Simulation summary

Calculations on NbVIr2O8 in Immm with r²SCAN yield a density of 8.414 g/cm³, a mean distance to the nearest neighbour of 1.973 Å, a lattice constant a of 6.181 Å, a lattice constant b of 6.449 Å, a lattice constant c of 6.498 Å and a mean distance from the Nb site to its 6 nearest neighbours of 1.989 Å. With HSEsol, we obtain for WNb in P21/m a density of states within about 0.2 eV of the Fermi level of 0.547 states/eV per atom and a mean Fermi velocity of 6.852 10⁵ m/s.